We ran r2SCAN meta-GGA on Si (Fd-3m) (in shear on (111) along [11-2], other stresses relaxed) and found that its stored elastic energy under 42% shear deformation is 381.1 meV/atom and its stored elastic energy under 45.5% shear deformation is 422.6 meV/atom. We ran r2SCAN meta-GGA on an ordered alloy with Sc on 1 of 4 Al sites in AlN (P63mc) (wurtzite structure, neutral Al3ScN4 cell of symmetry P3m1, Sc fills whole (0001) planes, in tension along [0001], other stresses relaxed) and found that its E_strain at tensile strain ε = 15% is 206.4 meV/atom, its E_strain at tensile strain ε = 16.5% is 241.6 meV/atom, its E_strain at tensile strain ε = 17.5% is 266.7 meV/atom, its E_strain at tensile strain ε = 18.8% is 296.2 meV/atom and its E_strain at tensile strain ε = 20% is 323.7 meV/atom.